DFT results

We ran r2SCAN on CaPtSi (100) (space group Pnma, #62) (terminated by a half-occupied layer of Ca, with a half-occupied layer of Ca and Si beneath) and found that its surface energy is 1.2 J/m2. When Ca4Al2Si2O11 (100) (space group C2, #5) (Ca-terminated, with a half-occupied layer of O and O beneath) is calculated with r2SCAN, the surface energy is 1.5 J/m2. When the (110) surface of Sr3Al2P4 (space group C2/c) (ending in Sr over P) is calculated with r2SCAN, the surface energy is 0.8 J/m2. We ran r2SCAN+rVV10 on the (0001) surface of hexagonal ZnIn2S4 (space group P-3m1) (ending in S over In) and found that its surface energy is 0.1 J/m2. When the (010) surface of Y2FeC4 (space group Ibam) (ending in Y over C) is calculated with r2SCAN, the surface energy is 1.0 J/m2. When the (101) surface of Mg2NiO3 (space group Immm) (ending in MgO over NiO) is calculated with r2SCAN+U, the surface energy is 1.8 J/m2. We ran r2SCAN on rhombohedral cadmium metastannate (01-12) (O-terminated, with O and Cd beneath) and found that its surface energy is 1.2 J/m2. We ran r2SCAN on ilmenite-type zinc metasilicate (11-23) (space group R-3, #148) (Zn-terminated, with 2 O beneath) and found that its surface energy is 1.1 J/m2. We ran r2SCAN on Ti2Si (100) (space group I4/mcm, #140) (terminated by a half-occupied layer of Si, with Ti beneath) and found that its surface energy is 2.8 J/m2. When ZrNi4In (110) (space group F-43m, #216) (terminated by a half-occupied layer of Ni, with ZrNi2In beneath) is calculated with r2SCAN, the surface energy is 1.9 J/m2. When silver(I) tellurite (010) (space group P21/c, #14) (O-terminated, with Ag beneath) is calculated with r2SCAN, the surface energy is 0.4 J/m2. We ran r2SCAN on MgH2Se2O8 (001) (space group P21/c, #14) (O-terminated, with H, O (out of SeO), Se (out of SeO), O and O beneath) and found that its surface energy is 0.4 J/m2. When the (100) surface of HfMoSi (space group Pnma) (ending in Si over Mo) is calculated with r2SCAN, the surface energy is 2.9 J/m2. When Mn2GeS4 (010) (space group Pnma, #62) (terminated by a half-occupied layer of Mn, with S beneath) is calculated with r2SCAN, the surface energy is 0.7 J/m2. When the (110) surface of Gd2Ni2In (space group Cmmm) (ending in Gd over Ni) is calculated with r2SCAN, the surface energy is 1.4 J/m2. We ran r2SCAN+U+rVV10 on the (001) face of rokühnite (FeCl2·2H2O) (Cl-terminated, with 2 H beneath) and found that its surface energy is 0.5 J/m2.